* half-Heusler HfIrAs (F-43m): r²SCAN total solar absorptance of an opaque surface 60 %, light transmittance τ<sub>v</sub> of a 10 nm layer 33 %, mean interband ε″ (800–2500 nm) 4.4
* TiV<sub>2</sub>Ru<sub>5</sub>B<sub>2</sub> (P4/mbm, No. 127): r²SCAN average volume of titanium atoms by Bader partitioning 8.5 Å3, average volume of vanadium atoms by Bader partitioning 10.1 Å3, average volume of ruthenium atoms by Bader partitioning 16.1 Å3, average volume of boron atoms by Bader partitioning 6.9 Å3